{"formula": "Q³ α-cristobalite SiO2(101) surface (4.9 SiOH nm⁻²)", "case": "band of the rock of CH3 bonded to C (mixed with the skeletal bend at N bonded to two C and Hf; Hf-N stretch of N bonded to two C and Hf; the 6th highest in wavenumber of 7 such; one mode per cell) at the reacting site after the step O-H* + Hf(NEt2)4 → O-Hf(NEt2)3* + HNEt2, cell area 1.6 nm²", "xc": "DFT (PBEsol)", "remark": "not checked against measurements; the product may have lower forms; rough, from few k-points", "infrared intensity (per cell, summed over both in-plane directions) [km/mol]": 15}
{"formula": "otherwise H-covered Si(001)-2×1", "case": "band of the umbrella of GeH3 bonded to Ge (one mode per cell) at the reacting site after the step Ge2H6(g) → Ge2H5* + H* (at the two atoms of one dimer (bare Ge and bare Ge)), 2.4 nm² cell", "xc": "DFT (PBEsol)", "remark": "not checked against measurements; the product may have lower forms", "infrared intensity (per cell, field normal to the surface) [km/mol]": 1.5}